[r2SCAN+D3(BJ)] Hf3ZrS5Se3 [P3m1, trigonal], neutral S on the Se site (SSe) (site 2 of 3), 36-atom cell, from the pure elements: formation energy = -0.51 eV
[HSE06] Cd3Se2Te [Fdd2, orthorhombic]: E_f = -0.70 eV atom⁻¹